First-principles data

Task: estimate the RPBE//rev-vdW-DF2 result for BCl2 adsorbed on Ru(0001) precovered with 23.6 B per nm² (1.02 nm² cell) (remark: the same calculation in rev-vdW-DF2 missed its lab check on clean surfaces; an adsorbed state may be short-lived; the layer has a lower arrangement that the search missed; the search may have missed a lower arrangement of the layer).
Answer: change in adsorption energy relative to the clean surface (positive = weaker binding) 0.04 eV

Q: What does r2SCAN+rVV10//rev-vdW-DF2 give for HCl adsorbed on Mo(321) precovered with 9.0 Cl per nm² (1.11 nm² cell) (remark: the same calculation in rev-vdW-DF2 missed its lab check on clean surfaces; an adsorbed state may be short-lived; it binds differently on the clean surface)?
A: The change in adsorption energy relative to the clean surface (positive = weaker binding) is 0.29 eV.